First-principles data

At the MS0 level, ordered In₀.₈Al₀.₂P₀.₆As₀.₄ (Imm2) shows a CBM effective mass of 0.08 m_e.